{"compound": "bare CoSi2(111), ending in a Si-Co-Si trilayer", "system": "ordered monolayer of the amine C18H39N (R-NH2 → RNH2*, R = octadecyl), 5.47 molecules/nm², 2 per cell", "method": "r2SCAN+rVV10 on rev-vdW-DF2 geometries", "remark": "this kind of calculation missed its lab check; such changes were mostly too negative; not every molecule is bonded to the surface", "WF shift vs. uncoated substrate [eV]": -3.10}
{"compound": "H-terminated (111) face of diamond, one H on every top C atom", "system": "ordered monolayer of the alkene C14H28 (C-H* + R-CH=CH2 → C-CH2CH2R*, R = dodecyl), 5.21 molecules/nm², 2 per cell", "method": "r2SCAN+rVV10 on rev-vdW-DF2 geometries", "remark": "this kind of calculation missed its lab check; such changes were mostly too negative", "coating-induced vacuum level shift without band bending [eV]": -0.41}
{"compound": "bare Mo(110)", "system": "ordered monolayer of the carboxylic acid C8H8O2 (R-COOH → RCOO* + ½ H2, R = benzyl), 4.09 molecules per nm², 2 per cell", "method": "BEEF-vdW on rev-vdW-DF2 geometries", "remark": "this kind of calculation missed its lab check; such changes were mostly too negative; a carboxylate has bent over, and binds through its carbon too", "WF shift vs. uncoated substrate [eV]": -0.53}
{"compound": "Ru(0001) (clean surface)", "system": "ordered monolayer of the phosphonic acid C12H11O3P (R-PO(OH)2 → RPO3H* + ½ H2, R = biphenyl-4-yl), 3.97 molecules/nm², 2 per cell", "method": "rev-vdW-DF2", "remark": "this kind of calculation missed its lab check; such changes were mostly too negative", "WF shift vs. uncoated substrate [eV]": -2.44}
{"compound": "bare Cu(100)", "system": "ordered monolayer of the carboxylic acid C8H8O2 (R-COOH → RCOO* + ½ H2, R = benzyl), 4.51 molecules per nm², 2 per cell", "method": "rev-vdW-DF2", "remark": "this kind of calculation missed its lab check; such changes were mostly too negative", "WF shift vs. uncoated substrate [eV]": -0.65}
{"compound": "bare rutile TiO2(110)", "system": "ordered monolayer of the phosphonic acid C2H7O3P (R-PO(OH)2 → RPO3H* + H*, R = ethyl, H* on a surface anion), 5.23 molecules per nm², 2 per cell", "method": "optB88-vdW on rev-vdW-DF2 geometries", "remark": "this kind of calculation missed its lab check; sensitive to the slab's thickness; such changes were mostly too negative; not every molecule is bonded to the surface; a proton has passed between the heads, so the equation gives their average form", "coating-induced vacuum level shift without band bending [eV]": -0.91}
{"compound": "bare θ-TaN(0001), ending in Ta", "system": "ordered monolayer of the thiol C4H10S (R-SH → RS* + ½ H2, R = butyl), 5.38 molecules/nm², 2 per cell", "method": "r2SCAN+rVV10 on rev-vdW-DF2 geometries", "remark": "this kind of calculation missed its lab check; such changes were mostly too negative", "WF shift vs. uncoated substrate [eV]": -2.75}
{"compound": "bare W(110)", "system": "ordered monolayer of the carboxylic acid C13H26O2 (R-COOH → RCOO* + ½ H2, R = dodecyl), 4.72 molecules per nm², 1 per cell", "method": "BEEF-vdW on rev-vdW-DF2 geometries", "remark": "this kind of calculation missed its lab check; such changes were mostly too negative; a carboxylate has bent over, and binds through its carbon too", "WF shift vs. uncoated substrate [eV]": -1.06}
{"compound": "Si(111), with one OH on each top Si atom", "system": "ordered monolayer of the aminosilane C12H29NSi (O-H* + R-SiMe2(NMe2) → O-SiMe2R* + HNMe2, R = octyl), 3.13 molecules/nm², 2 per cell", "method": "rev-vdW-DF2", "remark": "this kind of calculation missed its lab check; such changes were mostly too negative; includes a rearrangement of the surface", "coating-induced vacuum level shift without band bending [eV]": -0.33}
{"compound": "bare (10-10) surface of AlN", "system": "ordered monolayer of the alcohol C18H38O (R-OH → RO* + H*, R = octadecyl, H* on a surface anion), 4.32 molecules/nm², 2 per cell", "method": "rev-vdW-DF2", "remark": "this kind of calculation missed its lab check; such changes were mostly too negative", "coating-induced vacuum level shift without band bending [eV]": -0.23}
{"compound": "bare tetragonal SrTiO3(001), SrO-ended", "system": "ordered monolayer of the phosphonic acid C4H11O3P (R-PO(OH)2 → RPO3H* + H*, R = butyl, H* on a surface anion), 3.3 molecules per nm², 1 per cell", "method": "BEEF-vdW on rev-vdW-DF2 geometries", "remark": "this kind of calculation missed its lab check; such changes were mostly too negative; protons moved, so the layer isn't quite the equation's product", "coating-induced vacuum level shift without band bending [eV]": 2.87}
{"compound": "ZrO2(-111) (monoclinic, clean surface)", "system": "ordered monolayer of the thiol C12H23F3S (R-SH → RS* + H*, R = 12,12,12-trifluorododecyl, H* on a surface anion), 2.25 molecules/nm², 1 per cell", "method": "r2SCAN+rVV10 on rev-vdW-DF2 geometries", "remark": "this kind of calculation missed its lab check; such changes were mostly too negative", "coating-induced vacuum level shift without band bending [eV]": -0.29}